Calculated properties

At the DFT-PBEsol level, a substitutional Si impurity at the Sb site ($\mathrm{Si_{Sb}}$) in ordered AlP$_{0.5}$Sb$_{0.5}$ (space group R3m) (1 in 7) shows a substitution energy of 0.62 eV.

At the DFT-PBE level, the (11-20) surface plane of HfWN$_{2}$ (hafnium tungsten nitride) (space group P-6m2) (5.5 Å film) shows a density of states within about 0.2 eV of the Fermi level of 0.199 states/eV per atom.